DFT results

Sm2SiI2 (space group R-3m, rhombohedral) was studied in rev-vdW-DF2, where its volume equals 33.3 Å^3/atom. Ca5Pt2As (space group Cmcm) was studied in r2SCAN, where its volume equals 25.5 Å^3/atom.